Simulation summary

A neutral C vacancy defect (site 7 of 8) in HfSi₇C₈ (space group Pm) (32-atom cell, μi = μi(pure element)) was studied in MACE-MPA-0 (machine-learned potential), where its defect formation energy equals 0.85 eV.